Computed values

* ZrTi2Ga (P4/mmm): r²SCAN Zr 4d orbital occupancy per atom 3.3, Zr 4d-band center vs. E_F (occupied states) -1.81 eV, Ti 3d orbital occupancy per atom 2.8, Ti 3d-band center vs. E_F (occupied states) -1.50 eV, Ga 4s orbital occupancy per atom 1.2, Ga 4s-band center vs. E_F (occupied states) -7.05 eV
* Co-Ni compound Co2Ni (Immm): r²SCAN magnitude of C_Q(Ni) 4.00 MHz, highest nuclear quadrupole resonance frequency of nickel 2.08 MHz